With PBEsol on r²SCAN geometries, we obtain for an extra Ga atom in amorphous ZrO2 (Fermi level at mid-gap) (remark: not checked against measurements; a learned potential made the glass) a most stable charge state of 3 e.
Calculations on an excess Li atom in non-crystalline HfO2 (ε_F = E_g/2, referenced to the VBM) with r2SCAN (remark: not checked against measurements; a learned potential made the glass) yield a most stable charge state of 1 e.
With r2SCAN, we obtain for an extra Pd atom in amorphous HfO2 (Fermi level at mid-gap) (remark: not checked against measurements; a learned potential made the glass) a most stable charge state of 0.00 e.